amorphous Ga-Zn-O with Ga:Zn = 5:1, Ga atom (bonded to 4 O; 3.68 Å from the defect) at an O vacancy (charge 0; the missing O was bonded to 3 Ga; nearest metals Ga at 1.5 Å, Ga at 1.7 Å, Ga at 2.4 Å, Ga at 3.1 Å and Ga at 3.4 Å)
functional: r²SCAN
remark: such values missed their lab check; a learned potential made the glass
C_Q(⁷¹Ga): -20.0 MHz
asymmetry η_Q of the quadrupole coupling tensor: 0.88

amorphous Ga-Zn-O with Ga:Zn = 1:1, Ga atom (with a share of the trapped electrons; neighbours O at 1.86, 1.91 and 1.93 Å; nearest metal Zn at 2.43 Å; 1.45 Å from the defect) at an O vacancy (charge 0; the missing O was bonded to 1 Ga and 2 Zn; nearest metals Ga at 1.4 Å, Zn at 1.5 Å, Zn at 1.8 Å, Ga at 3.3 Å and Ga at 3.4 Å)
functional: r²SCAN
remark: such values missed their lab check; a learned potential made the glass
C_Q(⁷¹Ga): -22.6 MHz
asymmetry η_Q of the quadrupole coupling tensor: 0.33

amorphous In-Ga oxide (In:Ga = 1:2), Ga atom (bonded to 4 O; 3.14 Å from the defect) at interstitial H (charge -1; as a hydroxyl; nearest metals Ga at 2.5 Å, Ga at 2.6 Å, In at 2.8 Å, In at 3.0 Å and In at 3.1 Å)
functional: LAK on r2SCAN geometries
remark: such values missed their lab check; a learned potential made the glass; metals trap two of the electrons, and in HSE06 such forms are almost never as stable as charge +1; includes a lasting rearrangement of the glass
C_Q(⁷¹Ga): 13.8 MHz

amorphous In-Ga-O with In:Ga = 1:5, Ga atom (bonded to 4 O at 1.80 to 1.90 Å), sample 7, generated by quenching, no defect introduced
functional: r²SCAN
remark: such values missed their lab check; a learned potential made the glass
C_Q(⁷¹Ga): -19.1 MHz
asymmetry η_Q of the quadrupole coupling tensor: 0.74